Calculated properties

## (100)-oriented MgBa₂AsSb surface (Cmc2₁, No. 36), 7.1 Å slab
SG4 results
ionization energy: 3.4 eV

## CsKAgSb (Ama2)
r2SCAN+D3(BJ) results
remark: doubtful
hole mass (harmonic mean over directions): 2.080 m_e

## Ga₃Co₂Ba (Cmcm, No. 63)
GGA-PBEsol results
lattice constant a: 10.51 Å
lattice constant b: 7.513 Å
lattice constant c: 5.214 Å

## Hf2NiAsP (P63/mmc), (10-10) surface, 6.5 Å film
r²SCAN results
density of states within about 0.2 eV of the Fermi level: 0.296 states/eV per atom